Relaxed structures from a DFT study of Mg on Hf's site next to N on O's site in HfO2 (P21/c); on the O site with 3 Hf at a mean 2.08 Å

They can include metastable forms, forms that only their symmetry keeps from distorting, and reference structures, such as a clean host or a free molecule. Many lattices were held, and may come from another functional. Learned potentials proposed many of the starting structures, and made any amorphous part.

A supercell with the defect (47 Hf, 1 Mg, 1 N and 95 O atoms, net moment 1 μB), relaxed in HSE06:
144
Lattice="-4.2489 10.3633 -5.2169 4.2489 10.3633 5.2169 11.0918 -5.1816 -5.2374" pbc="T T T"
Mg 7.637 5.149 -8.995
O 6.175 6.513 -7.877
O 6.601 3.805 -7.715
O 6.651 9.061 -7.744
N 8.811 6.527 -7.462
O 8.487 0.906 -7.059
O 8.481 11.261 -7.061
O 3.363 6.064 -7.043
Hf 5.093 4.974 -6.774
Hf 5.069 10.153 -6.77
Hf 7.286 2.389 -6.326
Hf 2.188 7.559 -6.312
Hf 7.231 7.599 -6.341
O 9.043 -1.719 -6.024
O 3.891 3.481 -5.997
O 8.959 3.586 -6.004
O -1.213 8.648 -6.016
O 3.903 8.651 -6.016
O 8.975 8.709 -6.005
O 10.961 -3.892 -5.374
O 10.845 1.257 -5.358
O 10.869 6.421 -5.376
O 5.729 11.621 -5.351
O 5.741 1.258 -5.347
O 0.639 6.435 -5.347
O 5.724 6.444 -5.313
O 0.606 11.633 -5.322
O 10.843 11.594 -5.347
O 6.204 3.927 -5.1
O 1.1 9.115 -5.111
O 6.213 9.105 -5.122
O 8.121 6.75 -4.616
O 8.064 1.706 -4.457
O 8.053 12.05 -4.453
O 2.938 6.889 -4.413
O 2.947 12.072 -4.444
Hf 9.754 2.826 -4.156
Hf 9.76 7.964 -4.185
Hf 9.758 13.171 -4.152
Hf 9.823 -2.428 -4.135
Hf 4.644 2.801 -4.14
Hf -0.494 8.006 -4.136
Hf 4.652 7.972 -4.136
Hf 4.655 13.175 -4.144
Hf -0.393 13.195 -4.049
Hf 6.889 0.21 -3.714
Hf 11.991 0.228 -3.716
Hf 1.753 5.407 -3.705
Hf 6.867 5.391 -3.708
Hf 11.991 5.388 -3.713
Hf 1.799 10.569 -3.709
Hf 6.879 10.576 -3.707
Hf 11.97 10.571 -3.72
Hf 6.877 15.767 -3.706
O -2.21 12.078 -3.545
O 8.593 -0.902 -3.423
O 8.551 4.267 -3.377
O -1.639 9.447 -3.365
O 8.556 9.415 -3.397
O 3.496 9.482 -3.414
O 3.467 14.663 -3.408
O 8.56 14.652 -3.411
O 3.43 4.253 -3.349
O 10.427 6.507 -2.756
O 5.308 1.328 -2.729
O 10.417 1.348 -2.749
O 0.2 6.519 -2.731
O 5.289 6.485 -2.711
O 0.307 11.701 -2.728
O 5.32 11.688 -2.741
O 10.411 11.668 -2.747
O 5.306 16.881 -2.74
O 5.781 -1.333 -2.503
O 5.762 3.844 -2.482
O 0.642 3.851 -2.521
O 10.886 3.858 -2.518
O 0.713 9.031 -2.493
O 5.793 9.006 -2.507
O 10.901 9.02 -2.512
O 0.674 14.212 -2.485
O 5.78 14.207 -2.504
O 7.653 6.118 -1.878
O 7.62 0.886 -1.837
O 2.484 6.01 -1.787
O 12.749 6.067 -1.841
O 2.55 11.232 -1.811
O 7.631 11.244 -1.836
O 2.51 16.425 -1.822
O 2.469 0.883 -1.743
Hf -0.839 10.108 -1.593
Hf 4.207 -0.207 -1.518
Hf 4.186 4.924 -1.496
Hf -0.925 4.985 -1.525
Hf 9.333 4.97 -1.541
Hf 4.24 10.141 -1.531
Hf 9.336 10.132 -1.544
Hf -0.912 15.341 -1.515
Hf 4.224 15.338 -1.537
Hf 1.233 2.422 -1.189
Hf 6.439 2.372 -1.092
Hf 11.542 2.377 -1.102
Hf 1.338 7.548 -1.079
Hf 6.438 7.549 -1.09
Hf 11.576 7.553 -1.101
Hf 1.347 12.716 -1.082
Hf 6.451 12.737 -1.092
Hf 1.309 17.932 -1.074
O 8.13 3.495 -0.792
O 13.219 3.495 -0.809
O 3.06 8.63 -0.81
O 8.139 8.667 -0.78
O 3.041 13.836 -0.807
O 2.98 3.36 -0.673
O 4.877 6.426 -0.113
O 10.004 6.449 -0.132
O 4.887 11.618 -0.129
O 0.272 3.918 0.109
O 5.339 3.924 0.126
O 10.452 3.928 0.101
O 0.249 9.082 0.11
O 5.36 9.106 0.114
O 10.472 9.105 0.1
O 0.229 14.261 0.116
O 5.351 14.29 0.108
O 0.178 19.402 0.055
O 2.072 6.906 0.794
O 7.2 6.886 0.778
O 12.342 6.869 0.77
O 2.08 12.065 0.785
O 7.187 12.065 0.798
O 2.067 17.24 0.782
Hf 3.788 7.992 1.083
Hf 8.904 8.002 1.075
Hf 3.772 13.177 1.051
Hf 6.02 5.419 1.534
Hf 6.005 10.571 1.526
O 2.645 4.357 1.807
O 2.613 9.482 1.82
O 7.715 9.494 1.826
O 2.596 14.666 1.811
O 4.449 6.533 2.5
O 4.438 11.709 2.457
O 4.925 9.045 2.709
Hf 3.366 10.136 3.712
